DFT results

| Crystal | Case | Theory | Remark | Mean F-Mo ICOHP (added F bonded to 1 Mo) [eV] | Mean F-Mo bond order ICOBI (added F bonded to 1 Mo) |
|---|---|---|---|---|---|
| α-MoO<sub>3</sub>(010) following HF adsorption on the bare surface to θ = 7.0 nm⁻² | 1.29 nm^2 surface supercell | r2SCAN+rVV10 | a rebuilt layer, which a real surface needn't reach; from a provisional projection; the slab may be too thin | -5.79 | 0.73 |